Simulation summary

With ωB97M-V//ωB97X-D3(BJ), we obtain for the gas-phase ligand transfer Pt(CH3)2(1,5-cod) + SiH(CH3)3 → PtH(CH3)(1,5-cod) + Si(CH3)4 (cod: 1,5-cyclooctadiene) a ratio of the Eckart tunneling-corrected to the uncorrected rate constant for the highest TS at 100 °C of 1, a ratio of the Eckart tunneling-corrected to the uncorrected rate constant for the highest TS at 200 °C of 1, a ratio of the Eckart tunneling-corrected to the uncorrected rate constant for the highest TS at 300 °C of 1 and a ratio of the Eckart tunneling-corrected to the uncorrected rate constant for the highest TS at 400 °C of 1. With LAK ΔSCF on r²SCAN geometries, we obtain for the nearest metal to an H on metal at interstitial H (charge -1) in amorphous oxide with a metal composition of In:Ga:Zn = 2:1:3 (remark: not checked against measurements; a learned potential made the glass; some sites aren't minima in HSE06; some sites include a lasting rearrangement of the glass; most sites probably have a lower form) a 1-sigma scatter of the Zn 2p core-electron binding energy shift (ΔCEBE) across 17 sites where the atom concerned is zinc of 0.34 eV. With HSE06 hybrid DFT, we obtain for a Hg-for-Ge substitution (HgGe) in rutile GeO2 (in its lowest form at each charge) (remark: not checked against measurements) a trace of the relaxation volume tensor for q = -2, EF at the VBM of 19.4 Å^3, a defect relaxation volume in charge state -2 at EF = E_CBM of 2.5 Å^3, a strain derivative of the defect formation energy, dE_f/dε, for biaxial tension in the (001) plane, q = -2, EF at the VBM of -334 meV/% and a slope of defect formation energy vs. tensile strain, uniaxial stress along [100], charge -2, Fermi level at the valence band edge of -92 meV/%. Calculations on a Zn atom (bonded to 4 O; 2.80 Å from the defect) at interstitial H (charge -1; as a hydroxyl; nearest metals Ga at 2.4 Å, Ga at 2.5 Å, Zn at 2.8 Å, Ga at 2.8 Å and Zn at 3.3 Å) in amorphous Ga-Zn oxide (Ga:Zn = 1:2) with HSE06 on r²SCAN geometries (remark: such values missed their lab check; a learned potential made the glass; it may ionize in a larger cell; metals trap two of the electrons, and in HSE06 such forms are almost never as stable as charge +1; includes a lasting rearrangement of the glass) yield a ⁶⁷Zn NQCC (C_Q) of -22.8 MHz. Calculations on the reaction MoOF4* + Zn* → MoOF3* + ZnF* on Mo(110) precovered with 14.3 Zn per nm² (1.12 nm² cell) with harmonic transition-state theory on optB88-vdW//rev-vdW-DF2 (remark: the same calculation in rev-vdW-DF2 missed its lab check on clean surfaces' barriers; the barrier may be too low, as DFT didn't follow the whole path; DFT didn't follow the whole path; may be too fast, as any rise to the separated fragments isn't counted) yield a log₁₀(k1/s⁻¹), forward step, per site with θ = 1 for each adsorbed reactant, T = 200 °C of 12.3, a log₁₀(k1/s⁻¹), forward step, per site with θ = 1 for each adsorbed reactant, T = 300 °C of 12.4 and a log₁₀(k1/s⁻¹), forward step, per site with θ = 1 for each adsorbed reactant, T = 400 °C of 12.4. With r²SCAN with HSE06 band edges, we obtain for a Mo-for-Al substitution (MoAl) in luzonite Ga0.75Al0.25As (an ordered alloy, in the growth that favours it most, with chemical potentials relative to the elements of -0.36 eV for Mo and -0.99 eV for Al) (remark: not checked against measurements) a formation energy E_f of the defect with charge +2 for a Fermi level at the top of the valence band of 1.99 eV, a formation energy E_f of the defect with charge +1 for a Fermi level at the top of the valence band of 1.48 eV, a formation energy E_f of the defect with charge 0 for a Fermi level at the top of the valence band of 2.43 eV, a formation energy E_f of the defect with charge -1 for a Fermi level at the top of the valence band of 3.74 eV, a formation energy E_f of the defect with charge -2 for a Fermi level at the top of the valence band of 5.87 eV and a defect formation enthalpy with the Fermi energy at midgap of 2.31 eV. Calculations on one Br atom captured by the Rh monovacancy in RhAl (Pm-3m) (Br next to 8 Al and 6 Rh) with r2SCAN meta-GGA yield a Br Bader charge of -1.06 e and a V_Bader(Br) of 19.7 Å^3. With RPBE//rev-vdW-DF2, we obtain for the reaction Ir(acac)(CO)2* → Ir(CO)2* + acac* on Ir(100) (acac: acetylacetonate) (remark: it probably has a faster way to split; only an estimate, as no saddle converged) a transition-state energy relative to the adsorbed reactant of 0.53 eV and an apparent activation barrier, referenced to the gas-phase reactant of -0.51 eV.